DFT results

* gas-phase reaction CH3CH2OH + cyclo[OSiH2OSiH2] → CH3CH2OSiH2OSiH2OH, second reactant: a molecular model of a siloxane ring of two Si; surface modeled: silica: CCSD(T)//ωB97X-D3(BJ) (remark: not checked against measurements) ΔH‡ (298 K, singlet path, vs. separated reactants) 23.3 kJ/mol
* gas-phase reaction GeH3(CF3) → GeH2 + CHF3: ωB97M-V//PBE0-D3(BJ) (remark: this method missed its lab check) single-step enthalpy barrier at 298 K 259.0 kJ/mol, G_TS − G_reactants at 298 K and 1 bar, single step 256 kJ/mol, G_TS − G_reactants at 500 K and 1 bar, single step 254 kJ/mol, G_TS − G_reactants at 700 K and 1 bar, single step 252 kJ/mol
* the gas-phase ligand exchange GeH4 + SiH2Cl2 → GeH3Cl + SiH3Cl: r²SCAN-D4//ωB97X-D3(BJ) (remark: not checked against measurements) ΔH‡ (298 K, singlet path, vs. separated reactants) 176.2 kJ/mol
* gas-phase reaction MoO2Br2 + Si(OH)(CH3)(OSiH3)2 → MoO2(OSi(CH3)(OSiH3)2)Br + HBr, second reactant: a molecular model of a silanol beside a methyl; surface modeled: a low-k organosilicate: PW6B95-D3(BJ)//ωB97X-D3(BJ) (remark: not checked against measurements) ΔH‡ (298 K, singlet path, vs. separated reactants) 19.1 kJ/mol